Calculations on a nanosheet of ordered Ge0.5Sn0.5SSe with PBE (remark: without LO-TO splitting) yield a maximum zone-center phonon frequency (no LO-TO splitting) of 332 cm^-1.